Calculated properties

With PBEsol+DMFT, we obtain for an As dopant on an O site (6-fold site) in T′-lanthanum copper oxide (substituted fraction x = 1/20) a highest long-lived on-site d-electron moment in the paramagnetic (PM) phase of 0.005 Bohr magnetons and a max. d-shell μ_inst of 0.465 Bohr magnetons.